Simulation summary

Formula  Symmetry  System  Functional  Remark  Result
the gas-phase reaction HN(CH3)2 + SiH(NH2)3 → H2 + Si(NH2)3(N(CH3)2)  -  second reactant: a molecular model of a hydride on nitride; surface modeled: silicon nitride  transition-state theory with Eckart tunneling on r2SCAN-D4//ωB97X-D3(BJ)  not checked against measurements  log10 of the bimolecular rate constant in cm³/(molecule·s) at 100 °C (high-pressure limit) -28.7; log10 of the bimolecular rate constant in cm³/(molecule·s) at 200 °C (high-pressure limit) -26.0; log10 of the bimolecular rate constant in cm³/(molecule·s) at 300 °C (high-pressure limit) -24.2; log10 of the bimolecular rate constant in cm³/(molecule·s) at 400 °C (high-pressure limit) -22.9
amorphous SiO2 with 4.1 OH per nm²  -  reaction O-H* + MoO2Cl2 → O-MoO2Cl* + HCl at a full inhibitor layer of trimethoxy(propyl)silane (bound by Si(nPr)(OMe)3 + H* → SiC5H13O2* + CH4O; 2.8 per nm²), less one molecule per cell,, 1.45 nm² cell  optB88-vdW//r2SCAN+rVV10  not checked against measurements; one patch of a glass that a learned potential made; the slab has a lower form  transition-state energy referenced to the reactants at infinite separation -0.07 eV; barrier height measured from the adsorbed state 0.87 eV; energy change of reaction from isolated reactants to adsorbed products -0.77 eV; reaction energy from the separated reactants to the separated products -0.33 eV
Al/Co-terminated CoAl(110): Al(Me-amd)(C$_{2}$H$_{5}$)$_{2}$* -> Al(C$_{2}$H$_{5}$)$_{2}$* + Me-amd*  -  Me-amd: N,N'-dimethylacetamidinate  rev-vdW-DF2  this method puts whole depositions too far uphill  ΔE$_{rxn}$ (species adsorbed separately) -0.21 eV
the reaction CH3O* + NH3* → CH3OH* + NH2* on N-terminated ε-TaN(10-11)  -  -  harmonic transition-state theory on r2SCAN+rVV10//rev-vdW-DF2  the same calculation in rev-vdW-DF2 missed its lab check on barriers  log10 of the forward rate coefficient in s⁻¹ per surface site at 200 °C, for unit coverages of the reactants -1.8; log10 of the forward rate coefficient in s⁻¹ per surface site at 300 °C, for unit coverages of the reactants 0.6; log10 of the forward rate coefficient in s⁻¹ per surface site at 400 °C, for unit coverages of the reactants 2.3; log₁₀(k_−1/s⁻¹), reverse step, per site with θ = 1 for each reacting adsorbate, T = 300 °C 5.9
polar orthorhombic (Pca21) HfO2 with Si on 6.25% of the cation sites  -  (001) film at 0% biaxial strain, one quasi-random Hf30Si2O64 cell, uniform polarization reversal with the polar and spacer layers swapping roles  r2SCAN+rVV10  not checked against measurements  polarization switching barrier 25.0 meV per formula unit; reaction energy of polarization switching, E$_{final}$ − E$_{initial}$, without dopant rearrangement 0.0 meV per formula unit; ½ΔP on switching, c-axis component 39.7 μC cm⁻²
atomic F adsorbed on Mo(110) precovered with 8.0 O per nm²  -  1.12 nm² cell  rev-vdW-DF2  -  minimum bond length from adsorbed-species fluorine to surface molybdenum 2.11 angstrom
tetragonal (P42/nmc) HfO$_{2}$ doped with 25 at.% Zr (cation basis)  -  zero stress, one Hf$_{24}$Zr$_{8}$O$_{64}$ special quasirandom structure (SQS)  HSE06  -  calculated band gap (counting any defect levels) 6.12 eV
bare RuAl(110)  -  surface Ru atom (bonded to 6 Al and 4 Ru, and to 2 C of the adsorbate; 0.2 Å above the adsorbate-free surface's top heavy atom; one of 2 alike) beside intact adsorbed aniline, coverage 1.00 per nm²  PBEsol ΔSCF on r2SCAN+rVV10 geometries  its lab check passed, but had no case like this  XPS chemical shift of Ru 3d5/2 from the substrate component 0.21 eV
second transition state in the aqueous cleavage of the Si-Si bond of SiH(SiH3)2-SiH3 (a cluster model of silicon) by HF2⁻ with NH4⁺  -  3 further explicit waters, etchant at 1 mol/L, its parts already together, associative path; at this point: Si-Si breaks and 2 H transfers  B3LYP-D4/C-PCM  -  length of the Si–Si bond to the leaving group 3.523 angstrom; imaginary-mode frequency ν$_{i}$ (magnitude) 619 1/cm
non-crystalline In–Ga–Zn oxide with [In]:[Ga]:[Zn] = 3:2:1  -  Zn atom (bonded to 4 O at 1.92 to 2.16 Å), quenched structure 1, no defects  HSE06 on r2SCAN geometries  such values missed their lab check; a learned potential made the glass  C_Q (e²qQ/h) of ⁶⁷Zn 33.5 MHz
a-InGaZnO$_{4}$ model prepared by cooling at 3 K/ps  -  O atom (bonded to 1 In and 3 Zn; 3.30 Å from the defect) at an O vacancy (charge 0; the missing O was bonded to 1 Ga and 3 Zn; nearest metals Ga at 1.6 Å, Zn at 1.8 Å, Zn at 1.8 Å, Zn at 3.1 Å and Ga at 3.4 Å)  LAK on r2SCAN geometries  such values missed their lab check; a learned potential made the glass  nuclear quadrupole coupling constant C_Q of ¹⁷O 2.10 MHz
monolayer MoS2, after replacing 5.7 S per nm² by F  -  1.40 nm² cell  HSE06//r2SCAN+rVV10  a rebuilt layer, which a real surface needn't reach  VBM position of the slab on the absolute vacuum scale -5.95 eV; LUMO energy of the slab with respect to the vacuum level -5.21 eV
O interstitial in amorphous In-Ga-Zn-O (In:Ga:Zn = 2:3:1)  -  at a site where it rests at charge 0 as a peroxide ion, with O bonded to Ga at 1.94 Å, In at 2.25 Å, Ga at 2.29 Å, and O bonded to In at 2.21 Å, In at 2.35 Å, Fermi level at the conduction band minimum, against ½O2  DD-PBE0  a learned potential made the glass; not checked against measurements, and a related check on crystals missed; a single hole may be bound too weakly; one site in one model; a lower form of another sort isn't counted  defect formation energy, q = -1 0.25 eV
SiHBr$_{2}$(ads) → SiHBr(ads) + Br(ads) on Si-terminated TaSi$_{2}$(10-12)  -  -  harmonic transition-state theory on optB88-vdW//rev-vdW-DF2  the same calculation in rev-vdW-DF2 missed its lab check on barriers; the surface itself rearranges; no saddle was found on the path  log₁₀(k_−1/s⁻¹), reverse step, per site with θ = 1 for each reacting adsorbate, T = 300 °C 5.7
aqueous conversion of [CuF2(H2O)4] (octahedral, doublet) to [CuF2(H2O)2] (square planar, doublet)  -  balancing H2O in the liquid state  LC-ωPBE-D3(BJ)/SMD//B3LYP-D4 with no outer waters  not checked against measurements  Gibbs energy change under standard-state conditions at 25 °C -13.9 kJ/mol
gaseous TMCTS  -  name: 2,4,6,8-tetramethylcyclotetrasiloxane  ωB97M-V//ωB97X-D3(BJ)  -  vertical IE 10.29 eV; adiabatic ionization energy (AIE) 9.38 eV
In in place of one Ta atom 4.6 Å below the Ta(110) surface  -  -  rev-vdW-DF2  this method missed its lab check on pure metals  substitutional incorporation energy (In source: gaseous InH$_{3}$ minus 3/2 H$_{2}$, Ta sink: crystalline Ta) -1.86 eV
tetragonal NiScC$_{2}$  P4/nmm  r2SCAN-optimized geometry  HSE06 + Boltzmann transport with a constant mean free path  not checked against measurements  orbital MR (B ⊥ I, Bλ = 100 T nm, three-axis average) 0.75 %; orbital MR (B ⊥ I, Bλ = 1000 T nm, three-axis average) 21 %; orbital Δρ$_{∥}$/ρ$_{0}$ averaged over three axes at Bℓ = 100 T·nm 0.38 %; orbital Δρ$_{∥}$/ρ$_{0}$ averaged over three axes at Bℓ = 1000 T·nm 7.5 %
atomic Cl adsorbed on Si-terminated tetragonal MoSi2(112) precovered with 3.2 Cl per nm²  -  1.24 nm² surface supercell  rev-vdW-DF2  -  net charge of the adsorbed species by Bader analysis -0.72 e; adsorption-induced work function shift Δφ 0.18 eV; highest harmonic vibrational frequency of the adsorbate 325 1/cm
cadmoselite (CdSe)  -  substitutional fluorine impurity at the selenium site (F$_{Se}$)  HSE06  -  shortest F–Cd separation, defect charge +1 2.37 angstrom; F off-site displacement, q = +1 0.56 angstrom
gaseous TiF2Cl  -  name: chlorodifluorotitanium  ωB97M-V//ωB97X-D3(BJ)  -  vertical IE 9.73 eV
second intermediate in the aqueous cleavage of the Si-N bond of Si(NH2)3-NHSiH3 (a cluster model of silicon nitride) by F⁻ with NH4⁺  -  3 further explicit waters, etchant at 1 mol/L, its parts already together, associative path; at this point: adduct  B3LYP-D4/C-PCM  -  Si-N bond distance (bond to the leaving group) 2.041 angstrom; interatomic distance between Si and F in the new bond 1.718 angstrom; bond angle between the newly attached and departing groups 179 deg
Hf(0001) substrate with a pseudomorphic Rh coating  -  -  PBEsol  the same calculation in r2SCAN+rVV10 missed its lab check on wetting  wetting energy per atom for monolayer 1 (relative to unstrained bulk metal, negative if wetting is favorable) -0.75 eV; layer 2 addition energy per atom, relative to the equilibrium bulk metal 1.50 eV; layer 3 addition energy per atom, relative to the equilibrium bulk metal 0.46 eV; first-monolayer wetting energy per unit area relative to the bulk metal (negative = wetting) -1.38 J/m2; average energy per atom to desorb the whole first monolayer as free atoms 7.42 eV; energy change per atom on swapping the first monolayer with the substrate's outermost layer -0.13 eV
the gas-phase ion-pair formation e⁻ + BH2(NMe2) → BH(NMe2)⁺ + H⁻ + e⁻  -  -  PBE0-D3(BJ)//ωB97X-D3(BJ)  not checked against measurements  minimum energy thermochemically required for the reaction at 0 K 10.25 eV
pair of neutral Xe and Pb atoms in vacuum  -  spin-polarized (unrestricted), lowest state found  scalar-relativistic r2SCAN  -  ⟨S²⟩ at 2.6 Å 2.01; ⟨S²⟩ at 2.8 Å 2.01; ⟨S²⟩ at 3 Å 2.01; ⟨S²⟩ at 3.25 Å 2.01
activated complex through which MoF$_{6}$ and TiCl$_{4}$ exchange ligands in the gas phase to form MoClF$_{5}$ and TiCl$_{3}$F  -  elementary reaction 2 of 2 in the spin-singlet route  ωB97X-D3(BJ)  -  distance between the Ti and F atoms that become bonded in the reaction 1.97 angstrom; Mayer bond order of the new Ti–F bond made by the reaction 0.40
Si$_{3}$N$_{4}$(0001) (β phase, NH$_{2}$: 6.0 nm⁻², NH: 6.0 nm⁻²)  -  N atom (in H7HfIN3Si; bonded to H, Si and Hf) of the adsorbed product of the step Hf-N-H* + SiH2I2 → Hf-N-SiH2I* + HI (earlier: HfCl4 binds at N-H and loses Cl as HCl, then NH3 replaces the grafted group's Cl with NH2, releasing HCl (three times)), coverage 0.67 × 10¹⁴ cm⁻²  PBEsol ΔSCF on r2SCAN+rVV10 geometries  its lab check passed, but had no case like this; the product may have lower forms  N 1s XPS binding energy referred to the vacuum level of the surface before adsorption and calibrated to a single measured peak 400.99 eV; XPS chemical shift of N 1s from the substrate component 0.44 eV
amorphous Ta2O5 with 4.7 OH per nm²  -  reaction O-H* + Ta(NMe2)5 → O-Ta(NMe2)4* + HNMe2 (first ligand exchange), 1.27 nm² cell  r2SCAN+rVV10  this method missed its lab check on barriers; no saddle was found; one patch of a glass that a learned potential made; the barrier from the intact adsorbed state is unknown  activation energy from the start of the reaction path 0.00 eV; energetic span of the reaction path, desorption included (largest rise from any state to a later one) 1.02 eV
one He atom on free-standing monolayer 1H-MoS2 with two S vacancies, one in each face and as close as they can be  -  at the maximum of the minimum-energy path through the sheet  r2SCAN+rVV10  bonds of the sheet break open  distance d from the membrane midplane 0.01 angstrom; in-plane offset d$_{∥}$ relative to the defect center 1.23 angstrom; Bader effective charge of He -0.13 e; nearest-neighbor distance from guest He to sheet Mo 1.77 angstrom; mean outward in-plane relaxation of the nearest atoms around the opening, away from the guest 0.33 angstrom; maximum displacement magnitude u$_{max}$ among sheet atoms 0.39 angstrom
clean (111) surface of copper  -  reaction RuCpEt(CO)2 → Ru(C5H5)Et(CO)* + CO* (RuCpEt(CO)2 = dicarbonyl(cyclopentadienyl)(ethyl)ruthenium), A = 0.88 nm², P = 10 Pa  transition-state theory on rev-vdW-DF2//r2SCAN+rVV10  this method missed its lab check on sticking probabilities; the product can fall back, so it assumes a further step that takes 1 s  log10 of the site-normalized net reaction rate in s⁻¹ at 150 °C, with competing channels neglected -7.3; log10 of the site-normalized net reaction rate in s⁻¹ at 250 °C, with competing channels neglected -8.6; log10 of the site-normalized net reaction rate in s⁻¹ at 350 °C, with competing channels neglected -9.4; log10 of the site-normalized net reaction rate in s⁻¹ at 450 °C, with competing channels neglected -10.0
non-crystalline In–Ga–Zn oxide with [In]:[Ga]:[Zn] = 5:1:3  -  O atom (bonded to 2 In and 2 Zn; 2.76 Å from the defect) at an O vacancy holding one H (charge +1; as H on metal; the missing O was bonded to 1 Ga and 2 Zn; nearest metals Ga at 1.8 Å, Zn at 2.0 Å, Zn at 2.3 Å, Zn at 2.9 Å and Zn at 3.2 Å)  HSE06 on r2SCAN geometries  such values missed their lab check; a learned potential made the glass; the sign means little, as η is near 1  nuclear quadrupole coupling constant C_Q of ¹⁷O -1.55 MHz
amorphous Al2O3  -  one Ne atom, at one cell's bottleneck, in a ring of 5 Al and 5 O atoms, centred 1.82 Å from the nearest atom of the undisturbed glass, closest contact Ne to Al 2.01 Å  rev-vdW-DF2 on r2SCAN+rVV10 geometries  not checked against measurements; a learned potential made the glass  permeation energy barrier ΔE$_{perm}$ (top of the easiest pathway through the glass, with the free gas as zero) 2.86 eV; energy barrier for diffusion along the easiest path through the glass (highest point minus lowest-energy site) 2.60 eV